Relaxed structures from a DFT study of interstitial Be at the Frank partial of interstitial type in Si (Fd-3m)

They can include metastable forms and reference structures, such as a clean host or a free molecule. Learned potentials proposed many of the starting structures, and made any amorphous part.

The defect in the dipole's cell (BeSi624, charge +2), relaxed in r2SCAN:
625
Lattice="20.0514 -20.3168 -0.0005 20.2121 20.3168 -0.0013 0 0 15.3992" pbc="T T T"
Si 25.36 -12.388 0.021
Si 18.649 -9.755 0.018
Si 14.116 -9.164 0.003
Si 20.898 -9.007 0.04
Si 14.134 -6.772 0.043
Si 25.557 6.789 0.041
Si 18.797 9.02 0.04
Si 25.578 9.18 0.002
Si 21.045 9.769 0.018
Si 14.337 12.399 0.019
Si 25.373 -10.045 0.059
Si 27.658 -9.516 0.103
Si 27.651 -7.134 0.12
Si 20.921 -6.656 0.08
Si 29.917 -6.557 0.131
Si 23.201 -5.968 0.101
Si 16.368 -5.898 0.068
Si 23.241 -3.592 0.142
Si 16.381 -3.518 0.119
Si 11.8 -2.813 0.121
Si 18.659 -2.737 0.13
Si 21.031 2.752 0.129
Si 27.888 2.83 0.119
Si 23.308 3.534 0.118
Si 16.449 3.605 0.141
Si 23.324 5.913 0.067
Si 16.492 5.981 0.101
Si 9.776 6.564 0.133
Si 18.77 6.669 0.08
Si 12.04 7.144 0.121
Si 12.037 9.527 0.104
Si 14.321 10.055 0.06
Si 29.93 -4.158 0.177
Si 25.528 -2.882 0.169
Si 18.707 -0.365 0.193
Si 20.982 0.38 0.193
Si 14.163 2.895 0.169
Si 9.759 4.166 0.178
Si 25.512 -0.461 0.283
Si 14.174 0.473 0.28
Si 11.914 -0.296 0.425
Si 27.771 0.313 0.425
Si 8.303 -1.339 1.471
Si 31.393 1.351 1.475
Si 33.712 -1.155 1.58
Si 6.015 -1.135 1.595
Si 33.682 1.15 1.585
Si 35.85 -1.954 1.734
Si 5.958 1.126 1.654
Si 3.849 1.96 1.736
Si 37.821 1.982 1.712
Si 22.098 18.345 1.731
Si 19.954 19.166 1.73
Si 19.757 -19.141 1.751
Si 17.566 -15.992 1.831
Si 6.389 -4.769 1.839
Si 8.506 -3.635 1.839
Si 31.184 3.653 1.838
Si 33.296 4.787 1.822
Si 19.946 15.209 1.847
Si 22.138 16.004 1.834
Si 24.122 -16.057 1.868
Si 19.763 -15.2 1.853
Si 13.081 -13.199 1.866
Si 26.444 -13.247 1.945
Si 19.756 -12.868 1.896
Si 15.266 -12.228 1.885
Si 21.992 -12.141 1.919
Si 15.273 -9.87 1.925
Si 10.807 -9.576 1.891
Si 17.502 -9.016 1.947
Si 10.856 -7.196 1.888
Si 33.336 -4.737 1.893
Si 35.628 -4.259 1.878
Si 6.367 4.743 1.898
Si 28.834 7.211 1.886
Si 22.194 9.031 1.946
Si 28.886 9.591 1.89
Si 24.421 9.888 1.924
Si 17.709 12.151 1.919
Si 24.433 12.244 1.886
Si 19.942 12.878 1.897
Si 26.615 13.222 1.865
Si 13.251 13.251 1.944
Si 28.74 -10.435 2.032
Si 22.011 -9.805 1.962
Si 24.287 -9.178 1.986
Si 30.999 -7.489 2.042
Si 24.306 -6.815 2.023
Si 17.518 -6.654 1.989
Si 26.588 -6.197 2.048
Si 12.977 -6.032 1.971
Si 19.78 -5.88 2.008
Si 12.967 -3.595 2.036
Si 26.719 3.613 2.033
Si 19.912 5.894 2.008
Si 26.713 6.049 1.97
Si 13.106 6.208 2.049
Si 22.174 6.669 1.988
Si 15.386 6.826 2.023
Si 8.696 7.501 2.043
Si 15.409 9.19 1.987
Si 17.684 9.816 1.962
Si 10.955 10.446 2.033
Si 26.619 -3.79 2.086
Si 19.81 -3.517 2.051
Si 28.9 -3.148 2.137
Si 22.098 -2.785 2.069
Si 15.227 -2.736 2.051
Si 22.119 -0.409 2.126
Si 17.568 0.423 2.126
Si 17.592 2.799 2.069
Si 24.461 2.751 2.05
Si 10.792 3.157 2.137
Si 19.879 3.53 2.05
Si 13.07 3.801 2.084
Si 15.302 -0.34 2.178
Si 24.384 0.357 2.178
Si 28.803 -0.712 2.428
Si 10.878 0.719 2.425
Si 8.828 -0.069 3.334
Si 30.856 0.083 3.331
Si 5.041 -1.928 3.543
Be 34.652 -0.313 3.523
Si 34.658 2.013 3.526
Si 32.521 -1.591 3.551
Si 2.888 -1.156 3.645
Si 36.821 1.182 3.64
Si 7.156 1.598 3.574
Si 20.771 -18.335 3.676
Si 36.886 -1.158 3.679
Si 2.854 1.156 3.661
Si 18.986 18.334 3.668
Si 20.839 -15.994 3.773
Si 23.056 -15.256 3.796
Si 16.484 -15.221 3.765
Si 16.433 -12.897 3.808
Si 23.083 -12.942 3.841
Si 18.648 -12.095 3.826
Si 11.954 -10.232 3.817
Si 9.707 -6.542 3.803
Si 5.186 -4.217 3.755
Si 9.729 -4.151 3.788
Si 32.27 -3.893 3.826
Si 7.447 3.883 3.819
Si 29.957 4.165 3.785
Si 34.498 4.31 3.759
Si 29.982 6.558 3.801
Si 32.118 7.718 3.794
Si 27.738 10.248 3.816
Si 21.054 12.108 3.826
Si 27.785 12.613 3.795
Si 16.618 12.947 3.843
Si 23.266 12.917 3.807
Si 23.232 15.238 3.765
Si 16.653 15.262 3.799
Si 18.868 15.995 3.772
Si 25.363 -12.385 3.871
Si 25.377 -10.04 3.909
Si 18.649 -9.754 3.868
Si 14.115 -9.164 3.853
Si 20.899 -9.007 3.89
Si 14.133 -6.772 3.893
Si 20.921 -6.656 3.93
Si 16.368 -5.898 3.918
Si 23.323 5.913 3.917
Si 18.771 6.668 3.93
Si 25.556 6.788 3.892
Si 18.797 9.019 3.89
Si 25.578 9.18 3.852
Si 21.045 9.768 3.868
Si 14.321 10.054 3.91
Si 14.337 12.399 3.872
Si 27.663 -9.51 3.954
Si 27.659 -7.124 3.971
Si 29.928 -6.545 3.983
Si 23.2 -5.968 3.951
Si 29.944 -4.138 4.029
Si 23.24 -3.592 3.991
Si 16.38 -3.518 3.969
Si 25.526 -2.882 4.019
Si 11.8 -2.813 3.97
Si 18.658 -2.737 3.979
Si 18.706 -0.365 4.043
Si 20.981 0.38 4.044
Si 21.031 2.751 3.979
Si 27.885 2.832 3.968
Si 14.163 2.895 4.019
Si 23.308 3.534 3.969
Si 16.449 3.604 3.991
Si 9.759 4.166 4.027
Si 16.492 5.98 3.951
Si 9.777 6.564 3.982
Si 12.041 7.144 3.97
Si 12.037 9.526 3.954
Si 25.509 -0.461 4.13
Si 14.174 0.473 4.13
Si 11.914 -0.296 4.276
Si 27.766 0.313 4.276
Si 8.302 -1.339 5.321
Si 31.393 1.345 5.312
Si 6.015 -1.135 5.446
Si 33.681 1.149 5.441
Si 33.721 -1.141 5.537
Si 5.957 1.126 5.505
Si 19.754 -19.142 5.59
Si 35.853 -1.96 5.605
Si 3.849 1.96 5.588
Si 37.817 1.982 5.596
Si 22.094 18.345 5.575
Si 19.947 19.165 5.605
Si 24.122 -16.057 5.718
Si 17.565 -15.991 5.688
Si 19.762 -15.2 5.702
Si 13.079 -13.199 5.717
Si 19.756 -12.868 5.747
Si 15.265 -12.229 5.738
Si 10.807 -9.576 5.741
Si 10.856 -7.196 5.737
Si 6.389 -4.769 5.69
Si 35.632 -4.265 5.719
Si 8.506 -3.636 5.689
Si 31.183 3.648 5.685
Si 6.366 4.743 5.747
Si 33.293 4.786 5.706
Si 28.834 7.211 5.736
Si 28.885 9.591 5.739
Si 24.433 12.244 5.736
Si 19.942 12.878 5.746
Si 26.615 13.222 5.715
Si 19.946 15.209 5.707
Si 22.138 16.004 5.684
Si 26.444 -13.248 5.795
Si 21.992 -12.141 5.769
Si 15.273 -9.871 5.775
Si 22.011 -9.805 5.811
Si 24.287 -9.178 5.836
Si 17.502 -9.016 5.797
Si 17.517 -6.654 5.839
Si 12.977 -6.032 5.821
Si 33.339 -4.74 5.759
Si 26.713 6.049 5.82
Si 22.173 6.669 5.839
Si 22.194 9.03 5.797
Si 15.409 9.19 5.837
Si 17.684 9.815 5.812
Si 24.421 9.887 5.774
Si 17.709 12.15 5.772
Si 13.252 13.249 5.799
Si 28.74 -10.435 5.882
Si 30.999 -7.49 5.894
Si 24.307 -6.814 5.872
Si 26.588 -6.195 5.899
Si 19.78 -5.88 5.858
Si 26.621 -3.787 5.934
Si 12.967 -3.595 5.886
Si 19.81 -3.517 5.9
Si 22.098 -2.785 5.919
Si 15.227 -2.736 5.901
Si 17.592 2.799 5.919
Si 24.461 2.751 5.901
Si 19.879 3.53 5.901
Si 26.719 3.612 5.886
Si 13.069 3.801 5.934
Si 19.912 5.894 5.858
Si 13.106 6.208 5.899
Si 15.386 6.826 5.873
Si 8.696 7.501 5.892
Si 10.955 10.446 5.882
Si 28.901 -3.139 5.99
Si 22.12 -0.409 5.975
Si 15.302 -0.34 6.028
Si 17.568 0.423 5.976
Si 24.385 0.356 6.029
Si 10.791 3.157 5.987
Si 28.804 -0.7 6.276
Si 10.878 0.718 6.275
Si 8.827 -0.069 7.184
Si 30.851 0.099 7.186
Si 5.035 -1.928 7.391
Si 7.156 1.597 7.424
Si 34.676 1.938 7.395
Si 20.759 -18.338 7.526
Si 32.489 -1.589 7.456
Si 2.88 -1.157 7.494
Si 36.855 -1.139 7.529
Si 2.845 1.156 7.508
Si 36.823 1.168 7.508
Si 18.935 18.345 7.527
Si 20.836 -15.996 7.624
Si 23.053 -15.258 7.646
Si 16.469 -15.224 7.617
Si 5.185 -4.217 7.605
Si 9.729 -4.151 7.638
Si 29.959 4.162 7.637
Si 34.515 4.228 7.606
Si 29.984 6.555 7.648
Si 32.118 7.719 7.647
Si 27.786 12.612 7.645
Si 23.231 15.239 7.616
Si 18.868 16.005 7.626
Si 16.433 -12.902 7.659
Si 23.08 -12.945 7.691
Si 25.36 -12.389 7.72
Si 18.646 -12.096 7.676
Si 11.955 -10.232 7.666
Si 18.649 -9.755 7.718
Si 14.115 -9.165 7.703
Si 20.899 -9.007 7.739
Si 14.133 -6.772 7.742
Si 9.708 -6.543 7.653
Si 32.243 -3.884 7.673
Si 7.447 3.883 7.669
Si 25.557 6.788 7.742
Si 18.797 9.019 7.741
Si 25.578 9.18 7.702
Si 21.045 9.769 7.718
Si 27.739 10.248 7.665
Si 21.054 12.109 7.676
Si 14.338 12.397 7.725
Si 23.265 12.918 7.657
Si 16.616 12.954 7.692
Si 16.654 15.269 7.654
Si 25.373 -10.045 7.759
Si 27.657 -9.517 7.803
Si 27.651 -7.134 7.82
Si 20.921 -6.656 7.779
Si 29.915 -6.556 7.834
Si 23.2 -5.968 7.801
Si 16.368 -5.898 7.768
Si 23.24 -3.592 7.841
Si 16.381 -3.518 7.819
Si 11.799 -2.813 7.821
Si 18.658 -2.737 7.829
Si 21.031 2.752 7.83
Si 27.886 2.829 7.82
Si 23.308 3.534 7.819
Si 16.448 3.604 7.841
Si 23.323 5.913 7.767
Si 16.492 5.98 7.801
Si 9.776 6.564 7.832
Si 18.77 6.669 7.78
Si 12.04 7.144 7.82
Si 12.036 9.526 7.804
Si 14.321 10.053 7.76
Si 29.928 -4.157 7.879
Si 25.527 -2.882 7.869
Si 18.707 -0.365 7.893
Si 20.982 0.38 7.893
Si 14.163 2.895 7.869
Si 9.758 4.166 7.877
Si 25.511 -0.462 7.981
Si 14.173 0.473 7.981
Si 11.913 -0.296 8.126
Si 27.768 0.313 8.129
Si 8.297 -1.34 9.17
Si 31.387 1.361 9.175
Si 6.009 -1.135 9.295
Si 33.671 1.15 9.29
Si 19.754 -19.147 9.448
Si 35.845 -1.956 9.443
Si 33.743 -1.109 9.353
Si 5.953 1.126 9.352
Si 3.844 1.959 9.435
Si 37.824 1.988 9.44
Si 22.09 18.347 9.429
Si 19.944 19.16 9.447
Si 17.565 -15.989 9.536
Si 6.389 -4.769 9.54
Si 8.505 -3.636 9.539
Si 31.185 3.657 9.539
Si 33.304 4.782 9.537
Si 22.136 16.006 9.534
Si 24.12 -16.059 9.568
Si 19.76 -15.198 9.553
Si 13.082 -13.207 9.565
Si 26.442 -13.249 9.645
Si 19.757 -12.867 9.597
Si 15.264 -12.229 9.587
Si 21.992 -12.14 9.619
Si 15.273 -9.871 9.625
Si 10.808 -9.577 9.591
Si 17.502 -9.016 9.646
Si 10.857 -7.197 9.587
Si 33.333 -4.736 9.602
Si 35.627 -4.254 9.571
Si 6.364 4.742 9.597
Si 28.836 7.21 9.585
Si 22.193 9.031 9.646
Si 28.886 9.59 9.588
Si 24.421 9.888 9.624
Si 17.708 12.152 9.621
Si 24.432 12.245 9.586
Si 19.942 12.88 9.597
Si 26.615 13.222 9.565
Si 13.249 13.255 9.646
Si 19.944 15.21 9.556
Si 28.738 -10.438 9.732
Si 22.011 -9.805 9.661
Si 24.286 -9.179 9.686
Si 30.997 -7.492 9.743
Si 24.305 -6.816 9.722
Si 17.518 -6.654 9.688
Si 26.586 -6.198 9.749
Si 12.977 -6.033 9.671
Si 19.78 -5.88 9.708
Si 12.967 -3.595 9.735
Si 19.811 -3.516 9.75
Si 26.72 3.613 9.736
Si 19.912 5.895 9.709
Si 26.714 6.049 9.67
Si 13.105 6.208 9.748
Si 22.174 6.67 9.688
Si 15.385 6.826 9.723
Si 8.694 7.499 9.742
Si 15.408 9.19 9.688
Si 17.683 9.817 9.662
Si 10.953 10.445 9.732
Si 26.619 -3.791 9.784
Si 28.897 -3.146 9.839
Si 22.099 -2.785 9.769
Si 15.227 -2.736 9.751
Si 22.121 -0.409 9.826
Si 17.568 0.423 9.825
Si 17.592 2.799 9.769
Si 24.462 2.751 9.751
Si 10.791 3.157 9.837
Si 19.879 3.531 9.751
Si 13.069 3.801 9.784
Si 15.302 -0.34 9.878
Si 24.386 0.356 9.879
Si 28.808 -0.707 10.125
Si 10.876 0.718 10.125
Si 8.823 -0.069 11.033
Si 30.858 0.083 11.031
Si 5.035 -1.928 11.243
Si 34.657 1.946 11.237
Si 32.523 -1.588 11.259
Si 2.88 -1.158 11.345
Si 36.807 1.17 11.342
Si 7.151 1.597 11.274
Si 20.768 -18.339 11.375
Si 36.85 -1.142 11.364
Si 2.851 1.155 11.361
Si 18.933 18.35 11.374
Si 20.835 -15.997 11.472
Si 23.051 -15.259 11.496
Si 16.467 -15.221 11.464
Si 16.433 -12.901 11.507
Si 23.08 -12.945 11.541
Si 18.646 -12.094 11.525
Si 11.956 -10.235 11.516
Si 9.708 -6.543 11.502
Si 5.185 -4.217 11.455
Si 9.729 -4.152 11.487
Si 32.242 -3.874 11.518
Si 7.445 3.882 11.519
Si 29.957 4.17 11.485
Si 34.513 4.235 11.451
Si 29.984 6.559 11.5
Si 32.121 7.716 11.494
Si 27.74 10.246 11.515
Si 21.053 12.109 11.526
Si 27.786 12.611 11.494
Si 23.265 12.918 11.507
Si 16.615 12.954 11.542
Si 23.231 15.24 11.465
Si 16.65 15.267 11.497
Si 18.864 16.009 11.473
Si 25.359 -12.389 11.57
Si 25.372 -10.046 11.609
Si 18.65 -9.754 11.568
Si 14.116 -9.165 11.553
Si 20.898 -9.006 11.589
Si 14.134 -6.773 11.592
Si 20.921 -6.656 11.629
Si 16.368 -5.899 11.617
Si 23.324 5.913 11.617
Si 18.77 6.671 11.63
Si 25.558 6.788 11.591
Si 18.796 9.022 11.591
Si 25.579 9.18 11.552
Si 21.045 9.769 11.568
Si 14.319 10.055 11.61
Si 14.336 12.399 11.571
Si 27.656 -9.518 11.653
Si 27.65 -7.135 11.67
Si 29.914 -6.556 11.682
Si 23.2 -5.968 11.651
Si 29.931 -4.159 11.727
Si 23.241 -3.592 11.691
Si 16.381 -3.518 11.668
Si 25.527 -2.882 11.718
Si 11.8 -2.813 11.67
Si 18.659 -2.737 11.679
Si 18.708 -0.365 11.743
Si 20.983 0.38 11.743
Si 21.031 2.751 11.679
Si 27.889 2.83 11.669
Si 14.163 2.895 11.718
Si 23.308 3.534 11.669
Si 16.449 3.605 11.691
Si 9.758 4.165 11.727
Si 16.492 5.981 11.651
Si 9.775 6.563 11.682
Si 12.039 7.143 11.67
Si 12.036 9.526 11.653
Si 25.514 -0.461 11.831
Si 14.173 0.473 11.83
Si 11.914 -0.296 11.975
Si 27.772 0.313 11.974
Si 8.3 -1.339 13.02
Si 31.386 1.362 13.013
Si 6.012 -1.135 13.145
Si 33.67 1.151 13.137
Si 33.748 -1.108 13.172
Si 5.954 1.126 13.206
Si 19.755 -19.146 13.294
Si 35.848 -1.954 13.288
Si 3.845 1.959 13.288
Si 37.825 1.989 13.265
Si 22.088 18.347 13.281
Si 19.942 19.161 13.293
Si 24.12 -16.059 13.417
Si 17.565 -15.988 13.381
Si 19.76 -15.197 13.401
Si 13.083 -13.206 13.416
Si 19.757 -12.867 13.445
Si 15.264 -12.229 13.436
Si 10.808 -9.577 13.44
Si 10.857 -7.197 13.437
Si 6.389 -4.769 13.389
Si 33.332 -4.734 13.443
Si 35.627 -4.252 13.417
Si 8.506 -3.635 13.389
Si 31.186 3.657 13.384
Si 6.364 4.742 13.447
Si 33.305 4.784 13.384
Si 28.836 7.21 13.436
Si 28.886 9.59 13.44
Si 24.433 12.245 13.435
Si 19.941 12.881 13.446
Si 26.615 13.221 13.415
Si 19.943 15.211 13.399
Si 22.136 16.006 13.383
Si 26.442 -13.249 13.494
Si 21.992 -12.14 13.468
Si 15.274 -9.872 13.475
Si 22.011 -9.805 13.511
Si 24.286 -9.179 13.536
Si 17.502 -9.016 13.496
Si 17.518 -6.654 13.538
Si 12.977 -6.033 13.52
Si 26.714 6.049 13.52
Si 22.174 6.67 13.538
Si 22.194 9.031 13.496
Si 15.408 9.191 13.536
Si 17.682 9.82 13.513
Si 24.421 9.888 13.474
Si 17.706 12.156 13.471
Si 13.248 13.256 13.495
Si 28.738 -10.438 13.581
Si 30.997 -7.492 13.59
Si 24.306 -6.815 13.572
Si 26.586 -6.198 13.598
Si 19.78 -5.88 13.558
Si 26.619 -3.79 13.634
Si 12.967 -3.595 13.585
Si 19.811 -3.516 13.6
Si 22.099 -2.785 13.619
Si 15.227 -2.736 13.6
Si 17.592 2.799 13.619
Si 24.462 2.751 13.6
Si 19.879 3.531 13.6
Si 26.721 3.612 13.583
Si 13.069 3.801 13.634
Si 19.912 5.894 13.558
Si 13.106 6.209 13.598
Si 15.385 6.827 13.573
Si 8.694 7.499 13.592
Si 10.953 10.445 13.582
Si 28.899 -3.148 13.686
Si 22.121 -0.409 13.676
Si 15.302 -0.34 13.727
Si 17.568 0.423 13.675
Si 24.387 0.356 13.728
Si 10.791 3.157 13.686
Si 28.803 -0.709 13.975
Si 10.878 0.718 13.974
Si 8.827 -0.069 14.882
Si 30.851 0.102 14.876
Si 5.038 -1.928 15.093
Si 32.49 -1.594 15.05
Si 7.157 1.598 15.123
Si 34.674 1.938 15.079
Si 20.762 -18.337 15.224
Si 2.883 -1.157 15.193
Si 36.853 -1.132 15.205
Si 2.847 1.156 15.213
Si 36.824 1.174 15.178
Si 18.933 18.347 15.223
Si 20.836 -15.995 15.321
Si 23.053 -15.258 15.345
Si 16.468 -15.226 15.312
Si 5.186 -4.217 15.305
Si 9.729 -4.151 15.337
Si 29.96 4.165 15.332
Si 34.512 4.228 15.299
Si 32.119 7.719 15.341
Si 27.786 12.612 15.344
Si 23.231 15.239 15.313
Si 16.651 15.276 15.343
Si 18.868 16.007 15.32
Si 16.432 -12.903 15.356
Si 23.081 -12.944 15.39
Si 18.646 -12.096 15.374
Si 11.955 -10.232 15.367
Si 9.708 -6.542 15.352
Si 32.245 -3.882 15.368
Si 7.447 3.883 15.368
Si 29.984 6.557 15.352
Si 27.739 10.248 15.365
Si 21.054 12.109 15.374
Si 23.266 12.918 15.357
Si 16.614 12.959 15.395
